Calculated properties

We ran r2SCAN+rVV10 on the etch step (*O)3Si(OH) + HF(g) → (*O)2SiF(OH) + *OH (HF breaking the Si-O back bond, with a neighbouring group of the surface as the proton's relay) on amorphous SiO2 with an OH coverage of 4.1 nm⁻² (Si site with initial Si–O bond lengths of 1.60, 1.63, 1.64 and 1.64 Å, cell area 1.45 nm²) (remark: this method missed its lab check on barriers; a higher saddle may lie on the way; a lower path may exist; one patch of a glass that a learned potential made; one site of one small amorphous model; the saddle covers only a later part of the step; the saddle covers only part of the step; the surface is metastable, as it has a lower form) and found that its activation energy of the reverse reaction is 1.60 eV.
When the etch step (*Si)Si(OH)3 + H2O2(g) → *Si(OH) + Si(OH)4(g) (H2O2 breaking the last Si-Si back bond; once the site has reacted with 2 H2O) on H-Si(110) surface with each top Si atom singly terminated (1.25 nm² supercell) is calculated with HSE06-D3(BJ)//r2SCAN+rVV10 with a CCSD(T) cluster correction (remark: r2SCAN+rVV10 missed its lab check on barriers; a lower path may exist; may include the relief of strain in an etched pit), the reverse barrier height measured from the adsorbed product state is 8.09 eV.